{"formula": "YGe3(010) [Cmcm] on BaS(100) [Fm-3m]", "xc": "r2SCAN+rVV10", "remark": "this method failed a lab check: work of separation", "work of separation [J/m²]": 0.700}
{"formula": "P4/nmm LaOCl(001) on P4/nmm PrOI(001)", "xc": "r2SCAN+rVV10", "work of separation [J/m²]": 0.367, "shortest distance across [Å]": 3.78, "interface dipole [eV]": 0.451}
{"formula": "Ca(100) [Fm-3m] on V3B4(001) [Immm]", "xc": "r2SCAN+rVV10", "work of separation [J/m²]": 1.53, "shortest distance across [Å]": 2.75, "contact potential [eV]": -1.23}
{"formula": "TiC(100) [Fm-3m] on YGa2(0001) [P6/mmm]", "xc": "r2SCAN+rVV10", "work of separation [J/m²]": 2.32, "shortest distance across [Å]": 2.46, "contact potential [eV]": 0.822}
{"formula": "P-6m2 NbN(10-10) on F-43m NbRuSb(110)", "xc": "r2SCAN+rVV10", "remark": "this method failed a lab check: work of separation", "work of separation [J/m²]": 2.54}
{"formula": "SrHg(110) [Pm-3m] on Sn2S3(101) [Pnma]", "xc": "r2SCAN+rVV10", "remark": "this method failed a lab check: work of separation", "work of separation [J/m²]": 0.902}
{"formula": "F-43m GaP(110) on Fd-3m La2Hf2O7(110)", "xc": "r2SCAN+rVV10", "work of separation [J/m²]": 0.896, "shortest distance across [Å]": 1.91, "interface dipole [eV]": 1.67}
{"formula": "RbF(100) [Fm-3m] on CsICl2(12-32) [R-3m]", "xc": "r2SCAN+rVV10", "work of separation [J/m²]": 0.158, "shortest distance across [Å]": 2.87, "interface dipole [eV]": -0.0759}